Calculated properties

bare W(110), C atom (in C2H5; bonded to 2 H and C, and to 3 W of the surface) of reacted GaEt3 (split into C4H10Ga (on W) and C2H5 (on W)), coverage 0.88 per nm² by RPBE ΔSCF on r²SCAN+rVV10 geometries (remark: its lab check passed, but had no case like this; other products may be lower) -> carbon 1s electron binding energy below the Fermi level after calibration against a single experimental peak 285.03 eV
gaseous isopropoxodimethylindium (InMe2(OiPr)), C atom (bonded to 3 H and In; one of 2 alike), one molecule in free space by RPBE ΔSCF on r²SCAN+rVV10 geometries (remark: its lab check passed, but lacked some of these elements) -> C 1s binding energy (referenced to the vacuum level, calibrated to one measured line) 289.71 eV, C 1s chemical shift referenced to the carbon atom bonded to 4 H in the free CH4 molecule -1.13 eV
hydroxylated α-cristobalite SiO2(101) (single silanols, 4.9 OH/nm²), C atom (in C10H23MoN3; bonded to 2 H and N) of the adsorbed product of the step O-Mo(NtBu)2(NMe2)* + O → O-Mo(NtBu)2(NMeCH2)* + OH (earlier: Mo(NtBu)2(NMe2)2 binds at O-H and loses NMe2 as HNMe2), surface coverage 0.61 nm⁻² by HSE06 ΔSCF on r²SCAN+rVV10 geometries (remark: its lab check passed, but had no case like this; the product may have lower forms; less sure, as electrons probably drifted into a level that the hole pulls down) -> C 1s core ionization energy (relative to the vacuum level of the surface with no adsorbate, calibrated using one experimental peak) 290.78 eV
gaseous tris(ethylcyclopentadienyl)yttrium (Y(EtCp)3), C atom (bonded to 3 C and Y; one of 3 alike), one molecule in free space by RPBE ΔSCF on r²SCAN+rVV10 geometries (remark: its lab check passed, but lacked some of these elements) -> C 1s binding energy (referenced to the vacuum level, calibrated to one measured line) 289.43 eV, C 1s chemical shift referenced to the carbon atom bonded to 4 H in the free CH4 molecule -1.41 eV